Computed values

r²SCAN ΔSCF on r²SCAN+rVV10 geometries gives a W atom (in F5W; bonded to 5 F, and to N of the surface) of the adsorbed product of the step N-H* + WF6 → N-WF5* + HF on fully NH-covered TiN(111), with NH on the N sites that continue the bulk lattice (coverage 1.08 per nm²) (remark: its lab check passed, but had no case like this; an idealized termination; its calibration, in a metal, may not carry over; the product may have lower forms; less sure for a transition metal in a compound) a core-level W 4f7/2 binding energy (from the Fermi level, calibrated to one measured line) of 34.49 eV.

DFT (r2SCAN) predicts that cleavage on the (100) plane of CdSe (space group F-43m) (remark: this method missed its lab check; may depend on the slab's thickness; leaves out plastic flow and lattice trapping) has a Griffith mode-I fracture toughness (lowest over the crack front's directions) of 0.202 MPa m^0.5 and a Griffith mode-I fracture toughness (highest over the crack front's directions) of 0.213 MPa m^0.5.

PBEsol on HSE06 geometries predicts that Lu on Hf's site in monoclinic HfO2 (space group P21/c) (charge 0, spin 1/2, about C1 symmetry, nucleus: O with 2 Hf at 2.01 to 2.03 Å and 1 Lu at 2.24 Å, 2.85 Å from the atom with the most spin) (remark: a lower, rearranged state exists) has an isotropic ¹⁷O hyperfine coupling a of -2.60 MHz, an axial ¹⁷O hyperfine coupling b (A∥ = a + 2b) of -8.36 MHz, a quadrupole coupling eQVzz/h of ¹⁷O of 1.22 MHz and a net spin on the atom (in its Voronoi cell) of 0.053 electrons.

DFT (r2SCAN) predicts that interstitial F in TaB2 (space group P6/mmm) (most stable site, F next to 1 B) (remark: the real crystal is probably full of vacancies, unlike this ideal one) has a Bader charge of F of -0.90 e and a Bader volume of F of 7.1 Å³.

rev-vdW-DF2 gives the reaction ScCp3* → ScCp2* + (Cp)* on Al/Sc-terminated Al3Sc(111) precovered with 3.4 C2H5 per nm² (2.03 nm² cell) (remark: this method missed its lab check on clean surfaces' barriers; the layer rearranges into a higher form than its reference, and a lower one may exist; any barrier to entering the layer is left out; only an estimate, as no saddle converged) an energy of the transition state relative to the gas-phase reactant of -0.87 eV.

transition-state theory with Eckart tunneling on r²SCAN-D4//ωB97X-D3(BJ) predicts that WOF₄ + HBr → WOBrF₃ + HF (gas-phase protonolysis) (remark: the same calculation in ωB97M-V missed its lab check on rates) has a log10 of the rate constant in cm³ molecule⁻¹ s⁻¹ (100 °C, high-pressure limit) of -18.8, a log10 of the rate constant in cm³ molecule⁻¹ s⁻¹ (200 °C, high-pressure limit) of -17.6, a log10 of the rate constant in cm³ molecule⁻¹ s⁻¹ (300 °C, high-pressure limit) of -16.8 and a log10 of the rate constant in cm³ molecule⁻¹ s⁻¹ (400 °C, high-pressure limit) of -16.2.

DFT (r2SCAN) gives polar orthorhombic (Pca21) HfO₂ with La on 6.25% of the cation sites and compensating vacancies on 1.56% of the O sites (clamped to the polar phase's (001) plane at -3% biaxial strain, in its own lowest orientation, one quasi-random Hf30La2O63 cell) (remark: not checked against measurements) an energy relative to the polar Pca21 film of -56.8 meV per formula unit.

DD-r²SCAN predicts that a Ga-for-Hf substitution next to a Ti-for-Hf substitution in HfZrO₄ (hafnium zirconium oxide) (space group Pc, #7) (an ordered alloy, in its lowest form at each charge) (remark: not checked against measurements) has a lowest principal value of the elastic dipole (positive if it expands the crystal) (charge -1, Fermi level at the valence band top) of -8.8 eV, a middle principal value of the elastic dipole (positive if it expands the crystal) (charge -1, Fermi level at the valence band top) of -4.4 eV and a highest principal value of the elastic dipole (positive if it expands the crystal) (charge -1, Fermi level at the valence band top) of 2.1 eV.

HSE06 on r²SCAN geometries gives an In atom (bonded to 5 O; 2.97 Å from the defect) at an O vacancy with one H 2.5 Å away (charge -1; as H on metal; the missing O was bonded to 4 In; the metals nearest to the vacant site are In at 1.9 Å, In at 2.0 Å, In at 2.5 Å, In at 2.7 Å and Ga at 3.6 Å) in amorphous InGaZnO4 of low density (5.53 g/cm³) (remark: such values missed their lab check, which had only other elements; a learned potential made the glass; metals trap two of the electrons, and in HSE06 such forms are almost never as stable as charge +1; includes a lasting rearrangement of the glass; the sign means little, as η is near 1) a quadrupole coupling C_Q of ¹¹⁵In of -306 MHz.

r²SCAN+rVV10//rev-vdW-DF2 gives the reaction N2O* → N2* + O* on Ru(0001) precovered with 2.0 CH2CHCHCH2 per nm² (1.02 nm² cell) (remark: the same calculation in rev-vdW-DF2 missed its lab check on clean surfaces' barriers; the clean surface's value is doubtful) an energy of the transition state less that on the clean surface, both relative to the gas of -0.02 eV.

r²SCAN+rVV10 gives the band of the symmetric Si-C stretch of CH3 bonded to Si (one mode per cell) at the reacting site after the step O-H* + SiMe3(NMe2) → O-SiMe3* + HNMe2 on (110) face of GaAs whose topmost Ga atoms each carry one OH and whose topmost As atoms each carry one H (1.4 nm² cell) (remark: the product may have lower forms) a mean length of the stretching bonds of 1.869 Å and a Cartesian force constant between the bond's two atoms (along the bond) of 14.6 eV/Å².

harmonic transition-state theory on rev-vdW-DF2 predicts that the reaction RhCl(CO)2* → RhCl(CO)* + CO* on Si-terminated MnP-type RhSi(011) (axes b < a < c) precovered with 20.2 Rh per nm² (1.58 nm² cell) (remark: this method missed its lab check on clean surfaces' barriers; the surface itself rearranges; an adsorbed state may be short-lived; it may split as it lands; may be too fast, as any rise to the separated fragments isn't counted) has a log10 of the forward rate constant in s⁻¹ (200 °C) of 11.0, a log10 of the forward rate constant in s⁻¹ (300 °C) of 11.3 and a log10 of the forward rate constant in s⁻¹ (400 °C) of 11.6.